First-principles data

InGa2P3 (Imm2), (010) surface, 5.9 Å film / GGA-PBEsol / mean nearest-neighbor separation 2.373 angstrom / film thickness (nucleus to nucleus) 4.553 angstrom / minimum distance between any two atoms 2.341 angstrom
ordered GaP0.2As0.8 (R3m), (11-20) facet, 4.0 Å film / GGA-PBEsol / mean nearest-neighbor separation 2.367 angstrom / film thickness (nucleus to nucleus) 2.554 angstrom / minimum distance between any two atoms 2.286 angstrom